Task: estimate the PBE0-D3(BJ) result for the gas-phase reaction SiH3(tBu) → SiH2 + isobutane.
Answer: ΔH(298 K) of reaction 227.7 kJ/mol and ΔS(298 K, 1 bar) for the reaction 159 J/(mol K)

Q: What does ωB97M-V/SMD//B3LYP-D4 give for the fourth transition state in the aqueous cleavage of the Si-N bond of Si(NH2)2F-NHSiH3 (a cluster model of silicon nitride) by HF2⁻ (2 further explicit waters, etchant at 1 mol/L, associative path; at this point: H transfer)?
A: The Si–N(leaving group) Wiberg bond index is 0.50, the intrinsic atomic orbital (IAO) charge on the Si center is 1.86 e and the leaving-nitrogen IAO charge is -1.03 e.

Task: estimate the HSE06 result for interstitial O in amorphous In-Zn oxide (In:Zn = 1:2) (at a site where it rests at charge 0 as a peroxide ion, with O bonded to In at 2.23 Å, In at 2.32 Å, and O bonded to In at 2.19 Å, In at 2.29 Å, In at 2.41 Å, Fermi level at the conduction band minimum, against ½O2) (remark: a learned potential made the glass; not checked against measurements, and a related check on crystals missed; one site in one model).
Answer: E^f (q = 0) 0.82 eV and E^f (q = -2) -0.61 eV

Task: estimate the optB88-vdW//r2SCAN+rVV10 result for the reaction MoCl5 → MoCl4* + Cl* at a full inhibitor layer of methanesulfonic acid (bound by MeSO3H + OH* → CH3SO3* + H2O; 3.6 per nm²) on amorphous Al2O3 with 7.2 OH per nm² (1.11 nm² cell) (remark: not checked against measurements; one patch of a glass that a learned potential made; the slab has a lower form).
Answer: energy of the transition state with respect to the separated reactants 1.47 eV, activation barrier from the adsorbed state 2.62 eV and ΔE‡ shift of the TS level by the inhibitor (inhibited − uninhibited, best site on each) 3.05 eV

Task: estimate the HSE06-D3(BJ)//r2SCAN+rVV10 result for the reaction NH3(g) → NH2* + H* (dissociative adsorption) at two neighbouring atoms of a step's edge (bare C and bare C) on otherwise hydrogen-covered (0001) face of 4H-SiC with bilayer steps (2.62 nm² cell) (remark: r2SCAN+rVV10 missed its lab check on barriers; a spin crossing wasn't calculated).
Answer: activation energy from the adsorbed state 0.24 eV, E_TS − E(separated reactants) -1.16 eV and reverse barrier height E_b,rev 1.80 eV

Q: What does r2SCAN give for an In atom (bonded to 5 O; 2.78 Å from the defect) at interstitial H (charge -1; as a hydroxyl; nearest metals Zn at 2.5 Å, Zn at 2.5 Å, Zn at 2.6 Å, Ga at 2.7 Å and In at 2.8 Å) in amorphous indium gallium zinc oxide with an atomic ratio of In:Ga:Zn = 1:1:2 (remark: not checked against measurements; a learned potential made the glass; metals trap two of the electrons, and in HSE06 such forms are almost never as stable as charge +1; includes a lasting rearrangement of the glass; without the cell's charged background, about 0.2 eV higher per unit of positive charge; with the core hole its sign may differ)?
A: The In 1s XPS binding energy shift (initial-state approximation) referenced to the mean of all In sites in the defect-free film is 0.17 eV and the initial-state In 1s core-level shift (CLS) from the same atom's binding energy in the pristine structure is 0.03 eV.

Q: What does B2GP-PLYP-D3(BJ)//ωB97X-D3(BJ) give for the gas-phase dissociative electron attachment e⁻ + HCl → Cl + H⁻ (remark: not checked against measurements)?
A: The thermodynamic threshold (T = 0 K) is 3.75 eV.

Q: What does transition-state theory on optB88-vdW//r2SCAN+rVV10 give for the reaction [C2H5O]* + HfCl4 → Cl* + [C2H5O]HfCl3 at a full inhibitor layer of ethanol (bound by EtOH → C2H5O* + ½ H2; 5.4 per nm²), less one molecule per cell, on bare Co(0001) (1.47 nm² cell, gas at 10 Pa) (remark: not checked against measurements; from a constrained structure, not a true saddle; other bonds change too; the reference layer relaxed to a lower form; the top may be a constrained point on the way into the layer; with estimated vibrations)?
A: The log10 of the net turnover frequency in s⁻¹ at 150 °C, neglecting competing reactions is 0.4, the log10 of the net turnover frequency in s⁻¹ at 250 °C, neglecting competing reactions is 0.5 and the log10 of the net turnover frequency in s⁻¹ at 350 °C, neglecting competing reactions is 0.6.

Task: estimate the ωB97M-V//ωB97X-D3(BJ) result for the gas-phase dissociation Mg(allyl)⁺ → Mg + allyl⁺ (remark: not checked against measurements).
Answer: energy change on dissociation at 0 K 1.87 eV

Task: estimate the RPBE//r2SCAN+rVV10 result for the reaction Hf(TMEDA)* + 4 F* → Hf vacancy + HfF4(TMEDA)(g) (TMEDA = tetramethylethylenediamine) at a top Hf atom (originally bonded to 5 F and 1 O) on amorphous HfO2 surface with an F coverage of 6.7 nm⁻² (1.19 nm² cell) (remark: not checked against measurements; a state may be metastable; one patch of a glass that a learned potential made; the surface is metastable, as it has a lower form).
Answer: etch product desorption energy 0.67 eV

Task: estimate the DD-PBE0 on HSE06 geometries result for the point defect Ge_i in zinc-blende Si0.5Ge0.5 (an ordered alloy, charge +1, spin 1/2, about Cs symmetry, nucleus: Si with 4 Ge at 2.42 to 2.44 Å, 2.84 Å from the atom with the most spin) (remark: this charge is never the stable one).
Answer: local spin population from Voronoi analysis 0.010 electrons

Q: What does harmonic transition-state theory on r2SCAN+rVV10//rev-vdW-DF2 give for the step NH3* + Cl* → NH2* + HCl* on Rh(111) with a preadsorbed Cl coverage of 6.0 nm⁻² (1.01 nm² cell) (remark: the same calculation in rev-vdW-DF2 missed its lab check on clean surfaces' barriers; the slab's lower magnetic state isn't used)?
A: The base-10 logarithm of the per-site forward rate constant in s⁻¹ at 200 °C and unit coverages is -8.4, the base-10 logarithm of the per-site forward rate constant in s⁻¹ at 300 °C and unit coverages is -4.8, the base-10 logarithm of the per-site forward rate constant in s⁻¹ at 400 °C and unit coverages is -2.2 and the log10(k_rev/s⁻¹) at 300 °C, per site at unit coverages is 7.3.

Task: estimate the r2SCAN result for interstitial As at the Σ19 (331)[1-10] symmetric tilt grain boundary in diamond-cubic Si (most stable site, charge 0, one solute atom per 0.97 nm²).
Answer: nearest Si neighbour distance from the As solute 2.28 Å, As solute charge from Bader analysis -0.92 e, Hirshfeld magnetic moment on the As solute atom 0.49 μ_B and V_Voronoi of the As solute 23.2 Å^3

Q: What does r2SCAN give for Be on Si's site in GeSi3 [P-4m2] (an ordered alloy, on the 2g site with 2 Si + 2 Ge neighbours at a mean 2.38 Å) (remark: may be far off, from a poor partition)?
A: The Bader charge on Be for defect charge state q = 0 is 1.47 e, the Bader charge on Be for defect charge state q = -1 is 1.47 e and the Bader charge on Be for defect charge state q = -2 is 1.48 e.

Q: What does r2SCAN-D4//ωB97X-D3(BJ) give for the gas-phase dissociative ionization e⁻ + SiMe(OEt)3 → Si(OEt)3⁺ + CH3 + 2 e⁻ (remark: not checked against measurements)?
A: The thermodynamic threshold (T = 0 K) is 9.71 eV.

Q: What does LAK give for LuAgSn [P63mc] (r2SCAN structure)?
A: The specific Sharvin conductance, (0001) plane is 0.0861 ×10¹⁵ S/m², the specific Sharvin conductance, (10-10) plane is 0.139 ×10¹⁵ S/m², the specific Sharvin conductance, (11-20) plane is 0.142 ×10¹⁵ S/m² and the specific Sharvin conductance, (10-11) plane is 0.130 ×10¹⁵ S/m².

Q: What does HSE06 on r2SCAN geometries give for an H atom (of a hydroxyl; nearest O at 0.980 and 2.00 Å; its O has In at 2.11 Å (which has 5 O), In at 2.25 Å (6 O)) at interstitial H (charge -1; as a hydroxyl; nearest metals In at 2.5 Å, Zn at 2.7 Å, In at 2.8 Å, In at 2.8 Å and In at 3.1 Å) in amorphous indium gallium zinc oxide with an atomic ratio of In:Ga:Zn = 2:1:3 (remark: such values missed their lab check, which had only other elements; a learned potential made the glass; it may ionize in a larger cell; metals trap two of the electrons, and in HSE06 such forms are almost never as stable as charge +1; includes a lasting rearrangement of the glass)?
A: The C_Q (e²qQ/h) of ²H is 0.256 MHz and the quadrupole asymmetry parameter η is 0.02.

Task: estimate the optB88-vdW//rev-vdW-DF2 result for the reaction Mo(CH2CHCH)* → Mo* + CH2CHCH* on Mo(110) (remark: the same calculation in rev-vdW-DF2 missed its lab check).
Answer: E_a from the adsorbed reactant 0.31 eV

Task: estimate the ωB97M-V//ωB97X-D3(BJ) result for Cl⁻ formation from gaseous CdCl2 by electron-induced ion-pair dissociation, leaving CdCl⁺ (remark: not checked against measurements).
Answer: thermodynamic threshold (T = 0 K) 8.91 eV

Q: What does r2SCAN+rVV10 give for RuO4 adsorbed on a full inhibitor layer of hexafluoroacetylacetone (enol) (bound by Hhfac + NH2* → C5HO2F6* + NH3; 1.7 per nm²), less one molecule per cell, on amorphous Si3N4 with 4.3 NH2 and 4.3 NH per nm² (1.16 nm² cell) (remark: one patch of a glass that a learned potential made; the slab has a lower form)?
A: The shortest O–Si distance between the molecule and the surface (O in the molecule, Si in the surface) is 2.78 Å, the h(Ru) of the precursor above the uppermost heavy atom of the unperturbed layer is -1.9 Å and the total Bader charge of the adsorbed molecule is -0.29 e.

Q: What does transition-state theory on rev-vdW-DF2//r2SCAN+rVV10 give for the reaction RuCpEt(CO)2 → Ru(C5H5)Et(CO)* + CO (RuCpEt(CO)2 = dicarbonyl(cyclopentadienyl)(ethyl)ruthenium) on model SiOCH: methylated a-SiO2, 2.8 Si-CH3 nm⁻², 1.4 OH nm⁻² (1.45 nm² cell, gas at 10 Pa) (remark: this method missed its lab check on sticking probabilities; one patch of a glass that a learned potential made; the slab may have a lower form; with estimated vibrations)?
A: The log10 of the forward rate constant from the adsorbed state (s⁻¹) at 250 °C is -6.5.

Q: What does r2SCAN give for polar orthorhombic HfO2 containing Sn on 3.12% of cation sites and uncompensated V_O on 1.56% of O sites (stress-free, one quasi-random Hf31SnO63 cell, lowest unconstrained path found for polarization reversal in 32 formula units) (remark: not checked against measurements; the path passes a structure below both polar states; the saddle is unconfirmed; a path that begins at a vacancy wasn't tried)?
A: The polarization switching barrier is 63.8 meV per formula unit.

Task: estimate the rev-vdW-DF2 result for RuO2 adsorbed on N-precovered Ru(0001) with 5.9 N atoms per nm² (1.02 nm² cell) (remark: this method missed its lab check on clean surfaces).
Answer: adsorption energy (negative values indicate binding) -4.05 eV and change in adsorption energy relative to the clean surface (positive = weaker binding) 0.98 eV

Task: estimate the scalar-relativistic r2SCAN result for the isolated neutral Sr–Cs diatomic system (lowest electronic state found, classical scattering by the repulsive part of the potential, Cs striking Sr at rest, by laboratory energy) (remark: not checked against measurements).
Answer: nuclear stopping cross-section S_n(E) at E = 252 eV 745 eV Å², nuclear stopping cross-section S_n(E) at E = 755 eV 1320 eV Å², nuclear stopping cross-section S_n(E) at E = 2517 eV 2300 eV Å² and nuclear stopping cross-section S_n(E) at E = 7551 eV 3650 eV Å²

Task: estimate the LDA result for perovskite LaAlO3 ((111) film at +2% biaxial strain, space group R-3c, pseudocubic axes a ≤ b ≤ c) (remark: not checked against measurements).
Answer: unit cell parameter a 3.784 Å, lattice parameter b 3.784 Å, unit-cell edge length c 3.784 Å, V/f.u. 54.16 Å^3, mean interoctahedral B–X–B bond angle 166.9 deg and max. cell-angle deviation from 90° 1.2 deg

Task: estimate the binary-encounter-Bethe (BEB) theory on Hartree-Fock orbitals with an ωB97M-V threshold result for gaseous n-Si4H10 (name: tetrasilane) (remark: not checked against measurements).
Answer: E(σ_max) for electron-impact ionization 58 eV

Task: estimate the harmonic transition-state theory on RPBE//rev-vdW-DF2 result for the reaction SiH2N(CH3)2* → N(CH3)2* + SiH2* on Ni/Si-terminated NiSi(111).
Answer: decadic logarithm of the forward rate coefficient in s⁻¹ at 200 °C 6.9, decadic logarithm of the forward rate coefficient in s⁻¹ at 300 °C 8.0, decadic logarithm of the forward rate coefficient in s⁻¹ at 400 °C 8.8 and log10(k_rev/s⁻¹) at 300 °C, per site at unit coverages 4.6

Q: What does B2GP-PLYP-D3(BJ)//ωB97X-D3(BJ) give for the gas-phase dissociation SH(OEt) → SH + OEt (remark: not checked against measurements; a structure keeps a stray imaginary mode)?
A: The energy required to break the bond at T = 0 K is 2.47 eV.

Q: What does B2GP-PLYP-D3(BJ)//ωB97X-D3(BJ) give for the gas-phase dissociation Mg(tBu)Cl → Mg(tBu) + Cl (remark: not checked against measurements)?
A: The energy required to break the bond at T = 0 K is 4.73 eV.

Q: What does ωB97M-V//ωB97X-D3(BJ) give for the gas-phase dissociative electron attachment e⁻ + WF5(OtBu) → WF5⁻ + OtBu (remark: not checked against measurements)?
A: The thermodynamic threshold (T = 0 K) is 1.61 eV.

Q: What does CCSD(T)//ωB97X-D3(BJ) give for the process e⁻ + Zr(OH)4 → Zr(OH)3⁻ + OH (DEA, gas phase) (remark: not checked against measurements)?
A: The thermodynamic threshold (T = 0 K) is 5.04 eV.

Task: estimate the harmonic transition-state theory on optB88-vdW//rev-vdW-DF2 result for Ir(CH2CHCH2)(CO)3(ads) → Ir(CO)3(ads) + CH2CHCH2(ads) on Ir(111) (remark: the same calculation in rev-vdW-DF2 missed its lab check on barriers; it probably has a faster way to split).
Answer: log10(k_rev/s⁻¹) at 300 °C, per site at unit coverages 0.6 and reactive sticking coefficient at 300 °C (log10) 0.0